Calculated properties

## ScAuGe (space group P4222)
DFT (PBE) results
enthalpy of formation: -0.32 eV atom⁻¹

## Ta3Nb4C7 (space group C2/m)
DFT (PBEsol) results
enthalpy of formation: -0.66 eV atom⁻¹

## La2TiCrO7 (space group Cmc21)
PBE+U results
enthalpy of formation: -3.35 eV atom⁻¹

## Sc2TaNbO8 (space group Immm)
DFT (r2SCAN) results
enthalpy of formation: -3.41 eV atom⁻¹

## Sn3Hf3P5N3 (space group P-6)
DFT (PBEsol) results
enthalpy of formation: -0.26 eV atom⁻¹

## RbAu2Br3 (space group Cmcm)
DFT (PBE) results
enthalpy of formation: -0.64 eV atom⁻¹

## LaNi4Cu (space group P-6m2)
DFT (PBEsol) results
enthalpy of formation: -0.26 eV atom⁻¹
observed: LaNi4Cu (P6/mmm): formation enthalpy = -143.1 kJ/mol (298 K)

## ZrTiS2Se2 (space group P3m1)
PBE+D3(BJ) results
enthalpy of formation: -1.37 eV atom⁻¹

## Sc6BiSb (space group P-6m2)
DFT (PBE) results
enthalpy of formation: -0.41 eV atom⁻¹

## ScAlO3 (space group C2/m)
SevenNet-0+D3(BJ) (machine-learned potential) results
enthalpy of formation: -3.37 eV atom⁻¹

## LiLaTi2O6 (space group I-42m)
DFT (PBEsol) results
enthalpy of formation: -3.14 eV atom⁻¹

## IrNiCuAl (space group P4mm)
MACE-MPA-0 (machine-learned potential) results
remark: doubtful: it relaxed to a cell whose proportions differ from the given one's by over 8%
enthalpy of formation: -0.17 eV atom⁻¹

## Pb2AlNbO6 (space group P4/mmm)
DFT (r2SCAN) results
remark: doubtful: it includes the strain energy of another functional's geometry
enthalpy of formation: -2.36 eV atom⁻¹

## Sr2MgReO6 (space group Fm-3m)
DFT (PBE) results
enthalpy of formation: -2.46 eV atom⁻¹

## NbMnB (space group Fmmm)
DFT (PBE) results
remark: doubtful: it includes the strain energy of another functional's geometry
enthalpy of formation: -0.18 eV atom⁻¹

## ZrHfSe4 (space group P4/mmm)
DFT (PBEsol) results
enthalpy of formation: -1.01 eV atom⁻¹

## tungstia (space group Pbcm)
DFT (PBEsol) results
enthalpy of formation: -2.20 eV atom⁻¹
observed: WO3 (α): formation enthalpy = -842.9 kJ/mol (298 K)

## TiO2 (space group P42/nmc)
MACE-MPA-0 (machine-learned potential) results
enthalpy of formation: -3.06 eV atom⁻¹
observed: TiO2 (phase not stated): formation enthalpy = -944.7 kJ/mol (298 K)

## HgZnSbI (space group P3m1)
PBE+D3(BJ) results
enthalpy of formation: -0.18 eV atom⁻¹

## LiBiHf2O6 (space group P4/mmm)
DFT (PBEsol) results
remark: doubtful: it includes the strain energy of another functional's geometry
enthalpy of formation: -2.63 eV atom⁻¹

## Ti3C2Al MAX phase
PET-OMat-S (machine-learned potential) results
enthalpy of formation: -0.81 eV atom⁻¹

## SrReO3 (space group P63mc)
vdW-DF-C09 results
enthalpy of formation: -2.21 eV atom⁻¹

## GaAlAsBi (space group I212121)
DFT (r2SCAN) results
enthalpy of formation: -0.24 eV atom⁻¹

## In8P5As3 (space group Pm)
DFT (PBEsol) results
remark: doubtful: it includes the strain energy of another functional's geometry
enthalpy of formation: -0.19 eV atom⁻¹